| Crystal | Space group | Case | Functional | Remark | Result |
|---|---|---|---|---|---|
| amorphous form of InGaZnO$_{4}$ | - | In atom (neighbours O at 2.09, 2.11, 2.11, 2.20 and 2.39 Å; nearest metal Zn at 3.28 Å; 2.47 Å from the defect) at an O vacancy holding one H (charge 0; as H on metal; the missing O was bonded to 3 In and 1 Ga; nearest metals Ga at 1.7 Å, In at 2.0 Å, In at 2.3 Å, In at 2.5 Å and Ga at 3.4 Å) | DFT (r2SCAN) | a learned potential made the glass; this form is never the stable one in HSE06 | site-projected s spin magnetisation (PAW sphere) 0.006 electrons; p spin population ρ$_{p}$ inside the atom's PAW sphere 0.002 electrons; d spin density integrated over the atom's PAW sphere 0.001 electrons |
| wurtzite gallium nitride | P6$_{3}$mc, #186 | Ti$_{\mathrm{i}}$ defect, charge +3, spin 1/2, about Cs symmetry, nucleus: Ga with 4 N at 1.84 to 2.04 Å and 1 Ti at 2.51 Å, 2.51 Å from the atom with the most spin, mean of 2 alike | r2SCAN on HSE06 geometries | - | C$_{Q}$(⁶⁹Ga) -50.2 MHz; spin density integrated over the atom's Voronoi cell 0.006 electrons |